crystal; theory; result
TiO2 (100) [P42/mnm]/orthorhombic AlTaO4 (010) heterointerface; r2SCAN+rVV10 with HSE06 band edges; "valence band offset ΔEv (positive if lower in AlTaO4) 0.0985 eV; conduction band offset ΔEc (positive if lower in AlTaO4) -1.51 eV"
P-3m1 Li2CeP2(0001) on R3m InSe(0001); r2SCAN+rVV10 with HSE06 band edges; "valence band offset ΔEv (positive if lower in InSe) 1.32 eV; conduction band offset ΔEc (positive if lower in InSe) 1.63 eV"
PbFCl-type LaSF (101)/orthorhombic CsPbBr3 (010) heterointerface, fit 2; r2SCAN+rVV10 with HSE06 band edges; "valence band offset ΔEv (positive if lower in CsPbBr3) -1.20 eV; conduction band offset ΔEc (positive if lower in CsPbBr3) -0.516 eV"
rock-salt NaI (110)/orthorhombic TlI (001) heterointerface; r2SCAN+rVV10 with HSE06 band edges; "valence band offset ΔEv (positive if lower in TlI) -0.561 eV; conduction band offset ΔEc (positive if lower in TlI) 1.66 eV"
trigonal ZrSe2 (0001)/hexagonal ZnO (0001)B heterointerface, fit 2; r2SCAN+rVV10 with HSE06 band edges; "valence band offset ΔEv (positive if lower in ZnO) 0.403 eV; conduction band offset ΔEc (positive if lower in ZnO) -1.27 eV"
tetragonal InGaP2 (001) [zincblende (100)]/tetragonal Ca2ZnN2 (001) heterointerface; r2SCAN+rVV10 with HSE06 band edges; "valence band offset ΔEv (positive if lower in Ca2ZnN2) 0.129 eV; conduction band offset ΔEc (positive if lower in Ca2ZnN2) 0.311 eV"
orthorhombic OsP2 (101)/orthorhombic BaTiO3 (100) heterointerface; r2SCAN+rVV10 with HSE06 band edges; "valence band offset ΔEv (positive if lower in BaTiO3) 2.45 eV; conduction band offset ΔEc (positive if lower in BaTiO3) 0.307 eV"
P-3m1 Ac2O3(0001) on R-3c Al2O3(0001); r2SCAN+rVV10 with HSE06 band edges; "valence band offset ΔEv (positive if lower in Al2O3) 1.15 eV; conduction band offset ΔEc (positive if lower in Al2O3) -2.17 eV"